Calculated properties

compound; case; method; on-site spring constant k_min of titanium in the most compliant direction [eV/Å²]; on-site force constant of Ti along the intermediate principal axis [eV/Å²]; largest eigenvalue of the on-site force-constant matrix of Ti [eV/Å²]
cubic boron arsenide; Ti_B, charge -1, 2 unpaired electrons, Ti relaxed off the site, like an interstitial beside a vacancy; DFT (r2SCAN); 16.8; 20.5; 20.5